1. cubic BAs in F-43m, Be_B–C_As complex, minimum-energy configuration at every charge state: r2SCAN (remark: not checked against measurements) relaxation volume of the defect with charge 0 -10.0 Å3, slope of the defect formation energy versus biaxial strain in the (001) plane (tensile positive) for charge state 0 135 meV/%, rate of change of the formation energy with uniaxial-stress tensile strain along [110], q = 0, lowest value over orientations 43 meV/%, highest slope of formation energy vs. tensile strain among defect orientations, uniaxial stress along [110], charge 0 90 meV/%
2. reaction Si3H8* + Cl* → SiH3SiH2SiH2* + HCl* on Si-terminated PtSi(011) (axes b < a < c) precovered with 6.3 Cl per nm², slab cell with a surface area of 1.58 nm²: RPBE//rev-vdW-DF2 reverse activation energy relative to the separately adsorbed products 2.12 eV, change in transition-state energy from the clean surface, with both energies relative to the gas 2.88 eV